Within r2SCAN, TlBaLaSi3O9 in Cc is found to have a compression modulus of 65 GPa.
Within r²SCAN+U+rVV10, CdI2-type cobalt(IV) oxide is found to have a modulus of rigidity of 44 GPa and a Young modulus of 111 GPa.